First-principles data

Calculations on Mg2PdAu4 [I4/mmm] with DFT-r2SCAN yield an interband ε2 (0.5 eV) of 64, an interband ε2 (0.75 eV) of 76, an interband ε2 (1 eV) of 68, an interband ε2 (1.25 eV) of 39, an interband ε2 (1.5 eV) of 24 and an interband ε2 (2 eV) of 14.

With DFT-r2SCAN, we obtain for La2Au6Si3 [P-62m] a states at the Fermi level of 0.41 per eV per atom.

Calculations on Pd3AuZn4 [P4/mmm] with DFT-r2SCAN yield a states at Fermi level with spin-orbit coupling of 0.27 per eV per atom.

Calculations on Sc4Ag3Ga [P4/mmm] with DFT-r2SCAN (remark: metallic, and in good metals electrons carry most of the heat) yield a bulk over shear modulus of 2.47, a longitudinal sound speed of 4.74 km/s, a transverse sound speed of 2.43 km/s, a mean sound speed of 2.72 km/s, a Debye temperature of 300 K and a minimum lattice thermal conductivity of 0.73 W/(m K).

With r2SCAN+rVV10 shifted to the HSE06 gap, we obtain for Rb3K2CuSb2 [R-3m] a theoretical onset above band gap of 0.64 eV, an onset of direct absorption at 10 per μm of 2.46 eV, a direct absorption at 589 nm of 0.71 per μm and an efficiency of an ideal solar cell 0.5 μm thick by direct absorption of 15.0 %.

Calculations on HgCo(CO3)2 [R-3] with r2SCAN+U yield an electron density of states mass of 1.2 m_e, an effective density of conduction states at 300 K of 3.5e+19 per cm³, a distance to the next conduction band of its spin of 0.94 eV, a hole mass of 2.0 m_e, a hole density of states mass of 3.9 m_e and an effective density of valence states at 300 K of 1.9e+20 per cm³.

Calculations on Mn2Fe3Cr(PO4)6 [P1] with r2SCAN+U yield a log moment slope with log volume of 0.17 and a hydrostatic bulk modulus of 132 GPa.

With DFT-r2SCAN, we obtain for V12CoSn3 [Pmmm] a states at the Fermi level of 1.02 per eV per atom.

With r2SCAN+rVV10, we obtain for Zn(H2PO4)2·2H2O [P2_1/c] a mean electron effective mass of 0.49 m_e.

With DFT-r2SCAN, we obtain for Li8BaAg4 [I4/mmm] a mean Bader basin volume (Li) of 4.3 Å³, a mean Bader basin volume (Ba) of 32.8 Å³ and a mean Bader basin volume (Ag) of 48.8 Å³.

With DFT-r2SCAN, we obtain for Ca2RhPt3Ga4 [P-4m2] a nearest neighbours (Pt–Ga) of 2.48 Å, a nearest neighbours (Rh–Ga) of 2.48 Å and a nearest neighbours (Ca–Ga) of 3.23 Å.

With r2SCAN+rVV10, we obtain for LaYb3S6 [P2_1/m] a volume of 23 Å³/atom.

With r2SCAN+U+rVV10, we obtain for Co(SO4)2 [C2/m] a bulk modulus of 23 GPa.

Calculations on C10H21NO7 [P2_1] with r2SCAN+rVV10 yield a mean electron effective mass of 6.60 m_e.

Calculations on LaSn5 [Immm] with DFT-r2SCAN yield an elastic constant (C11) of 95.5 GPa, an elastic constant (C12) of 28.5 GPa, an elastic constant (C13) of 56.6 GPa, an elastic constant (C22) of 117 GPa, an elastic constant (C23) of 22.2 GPa and an elastic constant (C33) of 77.7 GPa.

Calculations on KAg2InCl6 [R3] with r2SCAN+rVV10 shifted to the HSE06 gap yield an onset of direct absorption at 1 per μm of 3.93 eV, a theoretical onset above band gap of 0.71 eV, an onset of direct absorption at 10 per μm of 4.79 eV, a direct absorption at 589 nm of 0.00 per μm and an efficiency of an ideal solar cell 0.5 μm thick by direct absorption of 0.6 %.

Calculations on C13H12F2N2O4 [Pc] with r2SCAN with spin–orbit coupling yield a r2SCAN gap with the coupling of 3.21 eV.

With r2SCAN+rVV10, we obtain for Nb3TeCl7 [P-3m1] a shear modulus of 17.3 GPa, a Young's modulus of 43.6 GPa, a Poisson ratio of 0.26, a density of 4.18 g/cm³, a hydrostatic bulk modulus of 24.8 GPa and a universal anisotropy index of 5.1.

Calculations on Sr2Pd3AlGe4 [P-4m2] with DFT-r2SCAN yield an absorption of a small sphere in water (400 to 700 nm) of 26 μm²/μm³ and an absorption of a small sphere in water (700 to 1350 nm) of 6.1 μm²/μm³.

Calculations on KAlS2 [C2/c] with r2SCAN+rVV10 yield an electron mass (at 14° from the normal to the ab plane) of 0.29 m_e, an electron mass (at 14° from a) of 0.37 m_e and an electron mass (along b) of 0.40 m_e.

With r2SCAN+U, we obtain for Tl3Zn2VF9 [P-3m1] a sizes of spin moments (with spin-orbit coupling, V) of 2.29 μB and a net spin moment (with spin-orbit coupling) of 3.00 μB per formula unit.

With r2SCAN+U, we obtain for FeTi(PO4)2 [P1] an electrons per atom (filled shells, O 2p) of 5.0 and a band centre from the valence band top (filled shells, O 2p) of -5.61 eV.

Calculations on NaTiO2 [C2/m] with r2SCAN+U yield a mean electron effective mass of 3.10 m_e.

With DFT-r2SCAN, we obtain for YZnGa5 [P4/mmm] an interband ε2 (3 eV) of 12 and an interband ε2 (5 eV) of 7.0.